Simulation summary

formula & space group & method & remark & result \\
\hline
C$_{30}$H$_{40}$N$_{2}$O$_{2}$S$_{4}$ & P-1 & r2SCAN+rVV10 & - & electron mass (along b) 0.75 m_e; electron mass (at 15° from the normal to the bc plane) 12 m_e \\
Mg2Ag4Ga5 & Immm & r2SCAN & - & mean Bader charge (Mg) 1.53 e; mean Bader charge (Ag) -0.66 e; mean Bader charge (Ga) -0.09 e \\
Ti$_{3}$Ni$_{2}$Pd & P4/mmm & r2SCAN & metallic, and in good metals electrons carry most of the heat & bulk over shear modulus 2.83; longitudinal sound speed 5.68 km/s; transverse sound speed 2.78 km/s; mean sound speed 3.13 km/s; Debye temperature 385 K; minimum lattice thermal conductivity 1.1 W/(m K) \\
Rb$_{8}$At$_{3}$Br$_{4}$ & C2/m & r2SCAN+rVV10 & - & electrons outside the atoms per formula unit 0.47 \\
La$_{2}$Ag$_{3}$Ga$_{5}$ & Ibam & r2SCAN & - & states at the Fermi level per eV per atom of its element (La 5d) 0.85; states at the Fermi level per eV per atom of its element (La 4f) 0.088; states at the Fermi level per eV per atom of its element (Ag 4d) 0.079; states at the Fermi level per eV per atom of its element (Ga 4s) 0.032; states at the Fermi level per eV per atom of its element (Ga 4p) 0.35 \\
C$_{13}$H$_{8}$Br$_{2}$INO & P-1 & r2SCAN+rVV10 & - & energy above hull 302 meV/atom; cohesive energy 5.05 eV/atom; density 2.47 g/cm³; formation energy with spin-orbit coupling -0.007 eV/atom \\
K$_{2}$PtRh$_{2}$Se$_{6}$ & C2/m & r2SCAN+rVV10 & - & electrons per atom (filled shells, Se 4p) 4.5; band centre from the valence band top (filled shells, Se 4p) -2.90 eV \\
Sc4Cu2Ga5 & P2/m & r2SCAN & - & mean Bader basin volume (Sc) 11.6 Å³; mean Bader basin volume (Cu) 18.1 Å³; mean Bader basin volume (Ga) 21.9 Å³ \\
RbNiPu2Se4 & Cmcm & r2SCAN+rVV10 & - & band centre from the Fermi level (filled shells, Pu 5f) -0.98 eV; electrons per atom (filled shells, Se 4p) 4.6; band centre from the Fermi level (filled shells, Se 4p) -3.35 eV \\
C$_{30}$H$_{22}$N$_{2}$O$_{2}$S$_{4}$ & P-1 & r2SCAN+rVV10 & - & energy above hull 168 meV/atom; cohesive energy 5.24 eV/atom; density 1.55 g/cm³ \\
V$_{4}$AuInC$_{2}$ & P-6m2 & r2SCAN & - & mean Bader charge (V) 1.27 e; mean Bader charge (Au) -0.88 e; mean Bader charge (In) -0.52 e; mean Bader charge (C) -1.84 e \\
Sr2Cu2Au & C2/m & r2SCAN & - & reflectance (450 nm) 50 %; reflectance (550 nm) 54 %; reflectance (633 nm) 56 %; reflectance (650 nm) 57 % \\
C$_{3}$H$_{16}$As$_{2}$N$_{2}$O$_{8}$ & C2/c & r2SCAN with spin–orbit coupling & - & r2SCAN gap with the coupling 5.21 eV \\
Ra$_{2}$AmB$_{6}$O$_{12}$ & R-3 & r2SCAN & - & energy of formation -2.8 eV/atom \\
Zr$_{3}$Mn$_{2}$Fe & P4/mmm & r2SCAN & - & site moments (Mn) 3.64 μB; site moments (Fe) 1.80 μB \\
double perovskite BiKCs$_2$F$_6$ & - & r2SCAN & - & elastic constant (C11) 70.9 GPa; elastic constant (C12) 13.5 GPa; elastic constant (C44) 9.6 GPa \\